| formula | symmetry | case | method | remark | result |
|---|---|---|---|---|---|
| L12 Al3Sc | - | Ir substitutional on Al | DFT-PBEsol | not checked against measurements | change in defect formation energy at -1.5% volumetric strain under hydrostatic deformation -32 meV; change in defect formation energy at +1.5% volumetric strain under hydrostatic deformation 34 meV; ΔE_f at -2% biaxial strain in the (001) plane, lowest-energy defect orientation -99 meV; ΔE_f at +2% biaxial strain in the (001) plane, lowest-energy defect orientation 10 meV; E_form(ε = -1%) − E_form(ε = 0), uniaxial σ ∥ [100], lowest-energy orientation -37 meV; E_form(ε = +1%) − E_form(ε = 0), uniaxial σ ∥ [100], lowest-energy orientation 2 meV |
| isolated Cu adatom on Cu(111) with 0.25 ML of Ga substituted into the surface layer | - | - | DFT-PBEsol | the same calculation in r2SCAN+rVV10 missed its lab check on metal adatoms; the added element's arrangement is assumed | E_ads (vs. isolated atom, negative = bound) -3.013 eV |
| unsupported (001) nanosheet of 6 cation layers taken from the θ polymorph of Al2O3 (C2/m) | - | indexed on a 11.8 × 2.9 × 5.6 Å cell, 2×1 cell, with 1 × (O replaced by 2 F) on each face per 34 Å² cell | r²SCAN+rVV10 | not checked against measurements | average nearest-neighbour bond length in cation plane 1 counted inwards from the surface (mean of upper and lower faces) 1.848 Å; average nearest-neighbour bond length in cation plane 2 counted inwards from the surface (mean of upper and lower faces) 1.849 Å; average nearest-neighbour bond length in cation plane 3 counted inwards from the surface (mean of upper and lower faces) 1.850 Å |
| V_O defect in amorphous In-Zn oxide, In/Zn = 1/1 | - | independent structural model 4 with 162 atoms | DFT-r2SCAN | a learned potential made the glass; not checked against measurements | mean O-site energy relative to the most stable form identified, over all O sites, +2 charge state, local relaxations only 1.44 eV; standard deviation of the energy among all O sites at charge state +2 after local relaxation only 0.62 eV |
| reaction Ru(CH2CHCH2)2(cod)(g) + 28 H2O(g) → Ru(s) + 14 CO2(g) + 39 H2(g) | - | cod: 1,5-cyclooctadiene | r²SCAN+rVV10//rev-vdW-DF2 | this method missed its lab check, putting depositions too far uphill | reaction energy (electronic) 16.31 eV; Gibbs free energy change at 200 °C for gaseous reactants and products each at 1 bar -3.37 eV; Gibbs free energy change at 300 °C for gaseous reactants and products each at 1 bar -6.02 eV; Gibbs free energy change at 400 °C for gaseous reactants and products each at 1 bar -8.78 eV |
| amorphous Ga-Zn oxide (Ga:Zn = 1:2) | - | O atom (bonded to 1 Ga and 3 Zn; 3.69 Å from the defect) at interstitial H (charge +1; as a hydroxyl; nearest metals Zn at 2.5 Å, Zn at 2.5 Å, Zn at 2.5 Å, Zn at 2.9 Å and Ga at 2.9 Å) | HSE06 on r²SCAN geometries | such values missed their lab check; a learned potential made the glass | ¹⁷O quadrupolar coupling constant C_Q 3.47 MHz |
| rearranged form of bare C54-TiSi2(001), after adsorbing 0.6 H per nm² | - | in-plane supercell area: 1.57 nm2 | RPBE//r²SCAN+rVV10 | - | φ 4.24 eV; ΔWF vs. unmodified surface -0.06 eV |
| the aqueous cleavage of the Nb-N bond of NbO(OH)2-NHNbO(OH)2 (a cluster model of the oxidised surface of a nitride of Nb) by F⁻ | - | 3 further explicit waters, etchant at 1 mol/L, a path on which the metal first binds the new group | ωB97M-V/C-PCM//B3LYP-D4 | this method missed its lab check; the change with temperature is unreliable; the vibrations don't confirm a saddle; the metal has fewer neighbors than in many solids, so may react far more easily than its film; the metal may hold too few waters; ωB97M-V's barriers on metals are below measured ones; forms with a further bridge, which can be much lower, were left out | log10 k (Eyring, per bond, k in s⁻¹, 80 °C, 1 M etchant) 4.4 |
| gaseous ZnHMe | - | name: hydrido(methyl)zinc | ωB97X-D3(BJ) | - | zero-point energy 1.131 eV; lowest normal-mode frequency (harmonic) 435 cm^-1; highest harmonic vibrational frequency 3130 cm^-1 |
| single palladium adatom on suspended monolayer HfSe2 (1T polytype) without defects | - | - | r²SCAN+rVV10 | not checked against measurements; may not be converged | cross-layer diffusion barrier starting at the landing site 2.02 eV |
| cubic PdAsS | #198 | relaxed using the r2SCAN functional | HSE06 + Boltzmann transport with a constant mean free path | not checked against measurements | Δρ_⊥/ρ_0 (orbital, averaged over three axes, Bλ = 100 T·nm) 2.2 %; Δρ_⊥/ρ_0 (orbital, averaged over three axes, Bλ = 1000 T·nm) 63 %; three-axis-averaged longitudinal orbital magnetoresistance at Bλ = 100 T·nm 0.77 %; three-axis-averaged longitudinal orbital magnetoresistance at Bλ = 1000 T·nm 16 % |
| interstitial H in amorphous In-Ga-Zn oxide (In:Ga:Zn = 5:1:6) | - | 162-atom sample no. 5 | HSE06 (relaxed in HSE06) + transition-state theory with r²SCAN prefactors | a learned potential made the glass; the activation energy is too high, to judge by measurements | Arrhenius E_a of defect diffusivity D, charge +1, 100–400 °C 1.05 eV; Arrhenius pre-exponential of the diffusivity as log10(D_0 in cm²/s), q = +1, T = 100–400 °C -1.5 |